First-principles data

With r2SCAN-D4//ωB97X-D3(BJ), we obtain for the gas-phase electron–MoF2Cl3 collision process yielding the MoF2Cl2⁺ fragment ion, a neutral Cl atom and 2 free electrons (remark: not checked against measurements) a thermochemical threshold at 0 K of 11.42 eV.
With r2SCAN+rVV10, we obtain for SiMe3Cl adsorbed on bare β-Mo2N(001) (coverage 0.69 per nm², intact) (remark: the surface is metastable, as it has a lower form; at best metastable, as a reacted form is lower in r2SCAN+rVV10) a surface deformation energy of 0.07 eV, a deformation energy of the adsorbate of 0.06 eV, an adsorbate-surface interaction energy relative to the deformed fragments of -1.04 eV and an E_ads,nl (nonlocal dispersion part of the adsorption energy) of -0.48 eV.
Calculations on the gas-phase dissociative ionization e⁻ + Co(CO)2(NO)(NCMe) → Co(CO)2(NO) + MeCN⁺ + 2 e⁻ (NCMe: acetonitrile) with PBE0-D3(BJ)//ωB97X-D3(BJ) (remark: not checked against measurements) yield a thermochemical threshold at 0 K of 12.75 eV.
With RPBE-D3//r2SCAN+rVV10, we obtain for O adsorbed on the clean a-HfO2 surface (coverage 0.84 per nm²) (remark: not checked against measurements; one small patch, and a learned potential made the glass) an adsorption energy, negative when adsorption is favourable of -2.53 eV and an adsorption energy with respect to 1/2 O2(g) of 0.37 eV.
Calculations on gaseous BMeBr (name: bromo(methyl)boron) with PBE0-D3(BJ)//ωB97X-D3(BJ) (remark: not checked against measurements) yield an ionisation energy (vertical) of 8.02 eV, a vertical first electron affinity of 0.18 eV, an adiabatic electron affinity E_ea of 0.62 eV and an E(neutral) − E(anion) at the anion's equilibrium geometry of 1.30 eV.
With LAK ΔSCF on r2SCAN geometries, we obtain for an O atom (of a hydroxyl; neighbours Ga at 2.08 Å (which has 5 O), In at 2.23 Å (6 O), In at 2.33 Å (5 O); H at 0.973 Å; 0.97 Å from the defect) at interstitial H (charge +1; as a hydroxyl; nearest metals Ga at 2.5 Å, In at 2.7 Å, Ga at 2.8 Å, Zn at 2.8 Å and In at 2.9 Å) in a-InGaZnO (In:Ga:Zn = 2:2:1) (remark: a learned potential made the glass; without the cell's charged background, about 0.2 eV higher per unit of positive charge) a ΔBE(O 1s) relative to the O mean in the defect-free film of 1.75 eV.
Calculations on the gas-phase protolysis WCl5 + (CH3)2NNH2 → W(CH3N(CH3)NH)Cl4 + HCl with ωB97M-V//ωB97X-D3(BJ) (remark: this method missed its lab check on activation energies; strong spin-orbit coupling is left out) yield an enthalpic barrier at 298 K from infinitely separated reactants along the doublet reaction path of -38.5 kJ/mol.
Calculations on B-O cleavage by aqueous HF2⁻ etchant in a B(OH)2-OSi(OH)3 cluster model of BSG (borosilicate glass) (3 further explicit waters, etchant at 1 mol/L, associative path) with DLPNO-CCSD(T)/CBS//B3LYP-D4 plus ωB97M-V/SMD solvation (remark: this method missed its lab check) yield a relative Gibbs energy of the post-reaction complex (25 °C, separated reactants as zero) of 9.0 kJ/mol.
Calculations on CH3NH2(a) → CH2NH2(a) + H(a) on RhAl(110)-Al/Rh with rev-vdW-DF2 (remark: this method missed its lab check) yield an activation energy from the adsorbed reactant of 0.93 eV and an E_a,app (from the gas-phase reactant) of -0.14 eV.
With r²SCAN, we obtain for an O atom (bonded to 1 In, 1 Ga and 1 Zn; to 2 In, 1 Ga and 1 Zn without the defect; 3.15 Å from the defect) at an O vacancy (charge 0; the missing O was bonded to 1 In, 1 Ga and 1 Zn; nearest metals Zn at 1.3 Å, Ga at 2.0 Å, In at 2.4 Å, Ga at 3.2 Å and Ga at 3.5 Å) in InGaZnO4 (amorphous, quench rate = 270 K/ps) (remark: such values missed their lab check; a learned potential made the glass) a ¹⁷O QCC (C_Q) of 5.66 MHz and an electric-field-gradient (EFG) asymmetry η of 0.13.
With ωB97X-D3(BJ), we obtain for gaseous BiBr2 (name: bismuth dibromide) a Hirshfeld charge on Bi of 0.38 e, a Hirshfeld (stockholder) charge of each Br atom of -0.19 e, a Hirshfeld spin on Bi of 0.85 and a Hirshfeld spin population on each Br atom of 0.08.
Calculations on Al2Ti (space group Cmmm) (with the a axis shorter than b) with r2SCAN + Boltzmann transport (remark: this method missed its lab check) yield a ρ_a(295 K), phonon-limited of 11.9 μΩ-cm, a b-axis phonon-limited resistivity at 295 K of 16.7 μΩ-cm, a ρ_c(295 K), phonon-limited of 22.0 μΩ-cm and a phonon-limited electrical resistivity at 295 K, averaged over directions of 15.9 μΩ-cm.
Calculations on an intermediate in the gas-phase exchange of ligands between Ta(CH3O)5 and AlH3 to give TaH(CH3O)4 and AlH2(CH3O) (singlet, with both the old and the new bonds) with ωB97M-V//ωB97X-D3(BJ) (remark: not checked against measurements) yield an enthalpy change from the free reactants at 298 K of -168.3 kJ/mol.
Calculations on the extrinsic stacking fault on (0001) in InN (space group P63mc) with r²SCAN (remark: not checked against measurements) yield a planar fault energy of 126 mJ/m² and an unrelaxed fault energy of 129 mJ/m².
Calculations on initially clean Ru(0001) after adsorption of 1.3 H atoms per nm² (0.76 nm² cell) with rev-vdW-DF2//r2SCAN+rVV10 (remark: r2SCAN+rVV10 missed its lab check on level shifts) yield an electronic work function of 5.25 eV and a work function change relative to the unmodified surface of 0.02 eV.
With transition-state theory on HSE06-D3(BJ)//r2SCAN+rVV10, we obtain for the reaction O-H* + RuO4 → O-RuO3(OH)* on amorphous Ta2O5 with 4.7 OH per nm² (1.27 nm² cell, gas at 10 Pa) (remark: r2SCAN+rVV10 missed its lab check on sticking probabilities; a lower path may exist; one patch of a glass that a learned potential made; the product can fall back, so it assumes a further step that takes 1 s; the slab has a lower form) a log10 of the site-normalised net rate (s⁻¹) at 150 °C, parallel reactions not considered of -22.0, a log10 of the site-normalised net rate (s⁻¹) at 250 °C, parallel reactions not considered of -20.4, a log10 of the site-normalised net rate (s⁻¹) at 350 °C, parallel reactions not considered of -19.2 and a log10 of the site-normalised net rate (s⁻¹) at 450 °C, parallel reactions not considered of -18.4.